cesium copper sulfide (CsCuS) in Cmcm, orthorhombic by PBEsol -> static dielectric constant 6.3
Ag-Al compound Ag₅Al in P4/mmm, tetragonal, under 6 GPa by r2SCAN -> volume change -4.856 %
hafnium telluride (HfTe) in P-6m2, hexagonal by PET-OMat-S (machine-learned potential) -> ΔHf -0.67 eV/atom
RbTlHgS2 in P2/c by r²SCAN+rVV10 -> volume 31.7 A^3/atom